With LDA, we obtain for OSc6Se3Te2 (C2/m) (remark: doubtful: it includes the strain energy of another functional's geometry) an energy of mixing from Sc2SeTe and Sc2SeO in the R-3m structure of 100.3 meV/atom.